First-principles data

With DFT-r2SCAN, we obtain for NbZr₄N₄ (I4/m, tetragonal) a L* of 84, an a* coordinate in CIELAB color space of -1, a b* of 5 and a CIELAB chroma C* of 5.

With DFT-r2SCAN, we obtain for AlNiSrSi₂ (I4̄m2, tetragonal) a L* of 74, an a* coordinate in CIELAB color space of -3, a b* of 4 and a CIELAB chroma C* of 5.